Simulation summary

- NiOsAl2 in P4/mmm: PBEsol (remark: doubtful: the cell and its end members may not have kept one structure) enthalpy of mixing ΔH_mix from the Pm-3m end members OsAl and NiAl -45.45 meV/atom